First-principles data

We ran HSE06 on CsRbGa2O(BO3)2 (C2221) and found that its theoretical smallest direct gap is 5.36 eV. We ran HSE06 on Ba2GeN2 (P42/mbc, #135) and found that its theoretical smallest direct gap is 0.31 eV. When AgIn3Te2Se3 (P1, #1) is calculated with r2SCAN+rVV10, the theoretical smallest direct gap is 0.78 eV. When CuReO4 (Cmcm) is calculated with r2SCAN+U, the theoretical smallest direct gap is 1.56 eV. When KLi3Si4O10 (C2/m, #12) is calculated with HSE06, the theoretical smallest direct gap is 6.29 eV. When half-Heusler ScRhTe is calculated with HSE06, the theoretical smallest direct gap is 1.07 eV. When strontium thioaluminate (C2/c, #15) is calculated with HSE06, the theoretical smallest direct gap is 4.33 eV. We ran HSE06 on Ba2Sr4Al3Sb3O18 (P-3m1, #164) and found that its theoretical smallest direct gap is 3.81 eV and its theoretical band gap including spin-orbit coupling is 3.81 eV. When K3Mn2H2Cl5 (Immm, #71) is calculated with HSE06, the theoretical smallest direct gap is 4.51 eV. We ran HSE06 on Sr2O(O2) (I41/amd, #141) and found that its theoretical smallest direct gap is 4.86 eV, its calculated density is 4.85 g/cm^3 and its energy above the convex hull of competing phases is 39 meV atom⁻¹. When MgZnAl2As2Te2 (Pmc21, #26) is calculated with HSE06, the theoretical smallest direct gap is 2.25 eV and the theoretical band gap including spin-orbit coupling is 2.05 eV. We ran HSE06 on In3AsSe6 (P-1) and found that its theoretical smallest direct gap is 1.95 eV and its theoretical band gap including spin-orbit coupling is 1.40 eV. We ran HSE06 on HZO (Pmma, #51) and found that its theoretical smallest direct gap is 5.66 eV. When Ca4PrTb3Al4Te16 (P-1, #2) is calculated with HSE06 (remark: 4f levels left out), the theoretical smallest direct gap is 2.14 eV and the theoretical band gap including spin-orbit coupling is 1.78 eV. When AlVSiO5 (Pnma, #62) is calculated with HSE06, the theoretical smallest direct gap is 3.36 eV, the calculated density is 3.46 g/cm^3 and the energy above the convex hull of competing phases is 17 meV atom⁻¹. We ran r2SCAN+rVV10 on AgBiSe2 (Pnma) and found that its theoretical smallest direct gap is 0.97 eV.